| compound | space group | theory | remark | result |
|---|---|---|---|---|
| SrAgRhH6 | #216 | r²SCAN | - | direction-averaged hole mass mh (harmonic mean) 1.196 m_0 |
| ordered Ba1.5Sr0.5GeSe4 | #6 | r²SCAN | - | direction-averaged hole mass mh (harmonic mean) 0.503 m_0; frequency of the highest optical mode at Γ in the computed cell 293.6 1/cm |
| BaCdH2O2F2 | Pm | r²SCAN | doubtful | direction-averaged hole mass mh (harmonic mean) 4.349 m_0 |
| Ca3Ta2O8 | #166 | r2SCAN+rVV10 | doubtful | direction-averaged hole mass mh (harmonic mean) 2.537 m_0 |